First-principles data

According to PBEsol, Al₄AsPSb₂ (space group Cm, No. 8) has a CBM effective mass of 0.34 m₀.
At the SCAN+rVV10 level, As₅B₆Sb (space group Cm, No. 8) (under biaxial strain of +2% in the (001) plane) shows a CBM effective mass of 0.29 m₀.
According to rSCAN, the potassium barium phosphide KBaP (space group F4̄3m, No. 216) (under biaxial strain of +2.4% in the (110) plane) has a CBM effective mass of 0.26 m₀.
According to LDA (VWN), a freestanding sheet of ordered WS₁.₅Te₀.₅ has a CBM effective mass of 0.40 m₀.
According to r2SCAN-L, CO2-III (space group Cmce) (+1.2% uniaxial strain along [100]) has a CBM effective mass of 0.74 m₀.
At the PBEsol level, the magnesium lead phosphide MgPbP₂ (space group I4̄2d, No. 122) (+0.8% axial strain in the [001] direction) shows a CBM effective mass of 0.06 m₀.
According to SOGGA, Ag₂F₅OP (space group Imm2, No. 44) has a CBM effective mass of 0.56 m₀.
At the r2SCAN+D3(BJ) level, WCl6 (space group R-3) (+2.25% shear strain between [1-100] and [11-20]) (remark: doubtful) shows a CBM effective mass of 1.12 m₀.